First-principles data

Crystal; Symmetry; lab value; Method; Remark; Result
Li2C2O4; P2_1/c, #14; -; HSE; -; calculated Eg^dir 5.33 eV
CsCdSb; P6_3/mmc, #194; -; r²SCAN; -; calculated Eg^dir 0.41 eV
CsK5O2I2; Cmmm; -; HSE; -; calculated Eg^dir 2.00 eV
RhTe6Cl3; R-3c, #167; -; HSE; -; calculated Eg^dir 0.87 eV
K3NaPt2As4; Pc; -; HSE; -; calculated Eg^dir 1.37 eV
Ag2MgGeS4; I-42m, #121; -; r²SCAN; -; calculated Eg^dir 1.31 eV
LiBaBr3; Pnma, #62; -; HSEsol; -; "calculated Eg^dir 4.71 eV; density ρ 4.63 g/cm3; decomposition energy (negative if stable) 26 meV atom⁻¹"
CaEuF4; I41/amd; -; HSE; -; calculated Eg^dir 2.70 eV
rock-salt NaCl; -; band gap = 8.5 eV (rock-salt, approximate), density = 2.165 g/cm³ (halite, 298 K); PBE0; -; "calculated Eg^dir 7.18 eV; density ρ 2.15 g/cm3"
KMn3O4; I-4; -; HSE; -; "calculated Eg^dir 2.52 eV; density ρ 4.08 g/cm3"
CsFeO2; P6_3mc, #186; -; r²SCAN+U; -; calculated Eg^dir 3.68 eV
NaMgSb; F-43m, #216; -; HSE; -; calculated Eg^dir 1.80 eV
LaTeF; P63/mmc; -; HSE; -; "calculated Eg^dir 1.63 eV; density ρ 6.54 g/cm3; decomposition energy (negative if stable) 13 meV atom⁻¹"
HoInS3; R32, #155; -; HSE; 4f levels left out; calculated Eg^dir 2.32 eV
NiSnAs2O6; R3, #146; -; r²SCAN+rVV10; -; calculated Eg^dir 2.67 eV
Be3P2; I-42d, #122; -; BEEF-vdW; -; calculated Eg^dir 1.04 eV